DFT results

When a (0 0 1) slab of fcc zirconium (9.1 Å thick film) is calculated with PET-MAD-S 1.6 (machine-learned potential), the surface formation energy is 1.57 J/m2. When Zr (α (hcp), P63/mmc) is measured, the mean surface energy is 1.9 J/m².
When cubic InB3N4 (#215) is calculated with PET-OMAD-S (machine-learned potential), the V/N is 8.0 Å³ per atom.
When rhombohedral Si3Ge3N8 (#166) is calculated with revPBE+D3 (remark: doubtful: it includes the strain energy of another functional's geometry), the mixing enthalpy with respect to Fd-3m Si3N4 and Fd-3m Ge3N4 is -17.23 meV/atom.
When tetragonal SrCaTi2O6 (#121) is calculated with DFT-PBEsol, the theoretical lowest direct bandgap is 2.245 eV.
When orthorhombic SnGeSe2 (#26) is calculated with DFT-HSE06, the theoretical largest spacing between adjacent energy levels near the Fermi level is 1.105 eV and the theoretical energy gap between occupied and unoccupied states is 1.105 eV.
When a (0 0 1) slab of cubic NbSeBr (#216) (10.3 Å thick film) is calculated with DFT-PBEsol, the electron affinity χ is 4.41 eV.
When tetragonal tungsten disilicide (#139) is calculated with WC, the N(E) within ~0.2 eV of EF is 0.090 states/eV per atom.
When tetragonal CaGaN (#129) is calculated with DFT-PBE, the length of lattice vector a is 3.591 Å and the unit-cell edge length c is 7.549 Å. Measurements on it find a = 3.57, c = 7.558 Å (Z phase, filled θ-CuTi type).
We ran PBE+D3(BJ) on a freestanding sheet of rhombohedral Bi2SSeTe (#160) (3 ML) and found that its ⟨dNN⟩ is 2.896 Å, its thickness excluding van der Waals radii is 26.26 Å and its average interlayer distance d is 9.552 Å.
We ran rev-vdW-DF2 on trigonal PbSnZnSe3 (#156) and found that its N(E) within ~0.4 eV of EF is 0.095 states/eV per atom.
When monoclinic In2Ga3Al3N8 (#6) is calculated with DFT-PBE (remark: doubtful: it includes the strain energy of another functional's geometry), the heat of formation is -0.63 eV/atom.
We ran DFT-PBEsol on a (1 1 0) slab of cubic HfCoSi (#216) (6.1 Å thick film) and found that its net spin moment is 0.00 μ_B/atom.